W-Mo-Ir-Pt compound WMoIrPt in Pmm2 by MACE-MPA-0 (machine-learned potential) => bulk modulus 326 GPa
ordered Al0.5Ga0.5P in P3m1 by GGA-PBE => bulk modulus 80 GPa
ordered AlAs0.25Sb0.75 in I-42m by GGA-PBEsol => bulk modulus 58 GPa
Hf4S7Se in R3m by GGA-PBE => bulk modulus 42 GPa
Ba3ZrSn2O9 (barium zirconium tin oxide) in Cmmm by MACE-MPA-0+D3(BJ) (machine-learned potential) => bulk modulus 143 GPa
S5SeSn2Ti in P3m1 by MACE-MPA-0+D3(BJ) (machine-learned potential) => bulk modulus 37 GPa
Ge2NiPd3Si2 in Pm by MACE-MPA-0 (machine-learned potential) => bulk modulus 129 GPa
TaSiC2 in P3m1 by PET-MAD-S 1.6 (machine-learned potential) => bulk modulus 211 GPa
B2NP in P-6m2 by GFN1-xTB (tight binding) (remark: doubtful: it relaxed to a cell whose proportions differ from the given one's by over 8%) => bulk modulus 107 GPa
Ta-Nb-Mo-Co compound TaNb2MoCo8 in P3m1 by SevenNet-0 (machine-learned potential) => bulk modulus 223 GPa
Ce-Hg-Sn compound CeHgSn in P63mc by SevenNet-l3i5 (machine-learned potential) => bulk modulus 52 GPa
Sc2GeSnO7 in Cm by MACE-MPA-0 (machine-learned potential) => bulk modulus 117 GPa
Sc3GaAs4 (scandium gallium arsenide) in P3m1 by r²SCAN => bulk modulus 60 GPa
MnOSZn in P3m1 by SevenNet-l3i5 (machine-learned potential) => bulk modulus 76 GPa
PtMgSe2 (platinum magnesium selenide) in C2/m by PET-MAD-S 1.6 (machine-learned potential) => bulk modulus 69 GPa
ordered Sn0.5Si0.5O2 in Pnc2 by GGA-PBE => bulk modulus 105 GPa